* zircon (ZrSiO4), P on the Si site (P_Si), charge -2, spin 1/2, about C1 symmetry, nucleus: O with 1 Si at 1.67 Å and 2 Zr at 2.12 to 2.14 Å, 2.72 Å from the atom with the most spin: DD-PBE0 on HSE06 geometries (remark: this charge is never the stable one) isotropic ¹⁷O HFCC -17.2 MHz, anisotropic ¹⁷O hyperfine coupling constant b (A∥ = a + 2b) -1.74 MHz, ¹⁷O quadrupole coupling constant -2.38 MHz, ∫(ρ↑ − ρ↓) dV over the atom's Voronoi cell 0.012 electrons
* amorphous In-Zn oxide (In:Zn = 1:1), O atom (neighbours In at 2.06 Å (which has 5 O), In at 2.08 Å (5 O), In at 2.36 Å (6 O), In at 2.51 Å (6 O)), defect-free, quenched sample 5, 1 eV broadening, energy scale calibrated to ZnO's measured peak: LAK with a full core hole on r2SCAN geometries (remark: not checked against measurements; a learned potential made the glass) peak absorption cross section at the oxygen K edge (1st peak out of 3) 1.08 Mb, oxygen K-edge photoabsorption cross section at peak 2 of 3 0.63 Mb, O K-edge NEXAFS cross section at the 3rd of 3 maxima 0.70 Mb
* sapphire (alumina), C–Y complex (C_O–Y_Al), charge 0, spin 1, about C1 symmetry, nucleus: Al with 5 O at 1.84 to 2.02 Å and 1 C at 2.10 Å, 2.1 Å from the atom with the most spin: r2SCAN on HSE06 geometries (remark: the isotropic part lacks core polarization) isotropic ²⁷Al HFCC 28.3 MHz, ²⁷Al anisotropic hyperfine constant b (A∥ = a + 2b) 5.37 MHz
* free-standing rutile (P42/mnm) GeO2(110) slab with 6 cation layers, 2×1 cell, bare, doped with 2 N for O and 1 O vacancy per 36 Å² cell, dopants in the outermost cation layer: r2SCAN on r2SCAN+rVV10 geometries (remark: the same calculation in r2SCAN+rVV10 missed its lab check) dopant E_seg vs. mid-film position (favorable if negative) -0.928 eV per N
* ordered Hf0.5Zr0.5O2 [#7], W–vacancy complex (W_Hf–V_Zr), polar orthorhombic phase, Hf and Zr in alternate (001) planes, charge -1, spin 1/2, about C1 symmetry, nucleus: O with 1 Hf at 2.12 Å, 1 Zr at 2.13 Å and 1 O at 2.22 Å, with the most spin: HSE06 (remark: this charge is never the stable one) smallest-magnitude principal value of the ¹⁷O hyperfine tensor 76.8 MHz, oxygen-17 hyperfine interaction tensor eigenvalue with the middle absolute value 78.3 MHz, largest-magnitude principal value of the ¹⁷O hyperfine tensor -294 MHz, core-polarization contribution to the ¹⁷O isotropic hyperfine coupling constant 107 MHz
* polar orthorhombic (Pca21) HfO2 with La on 3.12% of the cation sites and H on 1.56% of the anion sites, stress-free, one quasi-random Hf31LaO63H cell: PBEsol (remark: not checked against measurements) VRH bulk modulus 214 GPa, Hill average of the shear modulus, μH 109 GPa
* iodine loss from adsorbed SiBr3I (SiBr3I* → SiBr3* + I*) on the Si/Ti-terminated C54-TiSi2(131) slab with bulk axes a < b < c: harmonic transition-state theory on RPBE//rev-vdW-DF2 (remark: it probably has a faster way to split; no saddle, as the path falls straight to the products) log10 of the reverse rate constant in s⁻¹ at 300 °C, per site at unit coverages 0.1, log10 of the reactive sticking coefficient at 300 °C 0.0
* amorphous indium gallium zinc oxide with an atomic ratio of In:Ga:Zn = 1:1:4, O atom (bonded to 1 In and 3 Zn; 3.38 Å from the defect) at interstitial H (charge +1; as a hydroxyl; nearest metals Zn at 2.4 Å, Zn at 2.4 Å, Zn at 2.4 Å, Zn at 2.6 Å and In at 2.7 Å): r²SCAN (remark: such values missed their lab check; a learned potential made the glass; includes a lasting rearrangement of the glass; the sign means little, as η is near 1) ¹⁷O QCC (C_Q) 1.59 MHz, electric field gradient asymmetry parameter 0.94
* diamond cubic silicon [#227], Ga–In complex (Ga_Si–In_Si), net spin 0 μB at charge 0 and 1 μB at charge -1: r2SCAN + one-dimensional multiphonon theory with HSE06 coupling (remark: from an extrapolated curve; such values missed their lab check badly, and real capture can be far faster) direct MPE electron capture cross section at 300 K (initial charge 0) 1.3e-16 cm²
* OH-terminated α-cristobalite SiO2(101) with 4.9 single Si-OH groups per nm², band of the Si-O stretch of OH bonded to Si (mixed with the motion of the slab's own bonds; the highest in wavenumber of 3 such; one mode per cell) at the reacting site after the step O-H* + Si(nPr)(OMe)3 → O-Si(OMe)3* + C3H8, 1.6 nm² cell: PBEsol (remark: not checked against measurements; the product may have lower forms; rough, from few k-points) in-plane IR intensity per cell (x + y) 47 km/mol
* β-Ga2O3 [C2/m], Cl on O's site next to Zn on Ga's site, charge +1, spin 1/2, on the Ga site with 4 O at a mean 1.84 Å and the O site with 3 Ga at a mean 1.91 Å, about C1 symmetry, nucleus: Ga with 4 O at 1.82 to 1.88 Å, 3.12 Å from the atom with the most spin: HSE06 (remark: the isotropic part lacks core polarization) smallest-magnitude principal value of the ⁶⁹Ga hyperfine tensor -31.0 MHz, ⁶⁹Ga A-tensor eigenvalue of intermediate magnitude -32.7 MHz, gallium-69 hyperfine parameter along the principal axis of strongest coupling -33.6 MHz
* bare GaAs(110), reaction Ga(CH3)3(g) → Ga(CH3)2* + CH3* (dissociative adsorption; Ga(CH3)2 goes to the N atom and CH3 to the Ga atom) at two bonded surface atoms (bare Ga and bare N), 1.35 nm² cell: ωB97M-V//r2SCAN+rVV10 (remark: not checked against measurements) ΔE_rxn from the separated reactants to the product -1.96 eV
* ScAl7N8 [Cm], interstitial Mn, an ordered alloy: DD-RSH-CAM shortest Mn–N separation, defect charge +4 1.82 angstrom, shortest Mn–N separation, defect charge +3 1.84 angstrom, shortest Mn–N separation, defect charge +2 2.00 angstrom, shortest Mn–N separation, defect charge -1 1.92 angstrom
* amorphous indium gallium zinc oxide with an atomic ratio of In:Ga:Zn = 3:1:1, Ga atom (with a share of the trapped electrons; neighbours O at 1.89, 1.91 and 1.95 Å; nearest metal In at 2.66 Å; 1.62 Å from the defect) at an O vacancy holding one H (charge -1; as H on metal; the missing O was bonded to 3 In and 1 Ga; nearest metals Ga at 1.6 Å, In at 1.8 Å, In at 2.3 Å, In at 2.7 Å and In at 3.4 Å): r²SCAN (remark: not checked against measurements; a learned potential made the glass; metals trap two of the electrons, and in HSE06 such forms are almost never as stable as charge +1; without the cell's charged background, about 0.2 eV higher per unit of positive charge; with the core hole its sign may differ) initial-state gallium 1s core-electron binding energy minus its mean value in the film without defects 0.29 eV, initial-state Ga 1s core-level shift (CLS) from the same atom's binding energy in the pristine structure 0.23 eV
* perovskite CaTiO3 with 1 Sr for Ca and 1 Hf for Ti in 8 formula units, one quasi-random cell, stress-free, space group P1: r2SCAN+rVV10 (remark: not checked against measurements) average length of the bonds to hafnium 2.052 angstrom, length of the shortest bond to any hafnium atom 2.049 angstrom, effective co-ordination number of hafnium 6, largest deviation of Hf from its ideal lattice site 0.02 angstrom, largest deviation of O from its ideal lattice site 0.55 angstrom
* Hf0.5Zr0.5O2:(Ca,Ta) in the polar Pca2₁ phase, on 3.12% and 6.25% of cation sites respectively, stress-free, one quasi-random Zr15Hf14Ta2CaO64 cell, uniform polarization reversal through the tetragonal structure: r2SCAN+rVV10 volume per cation at the transition state 33.58 Å³, calculated band gap Eg (at the transition state) 4.40 eV